Task: estimate the HISS result for S on N's site next to a vacancy of Ga in wurtzite GaN in P63mc (net spin 3 μB at charge +1 and 2 μB at charge 0, in a metastable form at charge 0) (remark: the spin is unsure; from an extrapolated curve; such barriers missed their lab check, and real ones can be far lower).
Answer: classical e⁻ capture barrier (CCD curve crossing, q<sub>initial</sub> = +1) 1.00 eV

Q: What does r2SCAN give for a substitutional Pb impurity at the Al site in corundum (alumina) (net spin 1 μB at charge 0 and 0 μB at charge -1) (remark: such barriers missed their lab check, and real ones can be far lower)?
A: The classical e⁻ capture barrier (CCD curve crossing, q<sub>initial</sub> = 0) is 1.00 eV, the Marcus barrier for conduction-band electron capture by the 0 charge state is 1.14 eV, the ΔE<sub>b</sub> for hole capture, q = -1 (classical, from potential energy curves along the configuration coordinate) is 1.49 eV and the Marcus activation energy for hole capture by the defect in charge state -1 is 1.10 eV.